Computed values

Formula; Symmetry; System; Functional; Density of electronic states g(E) within roughly 0.4 eV on either side of the Fermi level [states/eV per atom]
TaMoN (tantalum molybdenum nitride); #129; substitutional O impurity at the N site, 1 in 8; PBEsol; 0.286
ordered Hf0.5Ti0.5Si0.5Ge0.5; #47; -; LDA (VWN); 0.577
Hf3Nb2C5 (hafnium niobium carbide); #166; -; r2SCAN; 0.263
WC-type NbN; P-6m2; P substituting for N, under -0.5% of biaxial strain in the (0001) plane, 1 in 27; PBE; 0.128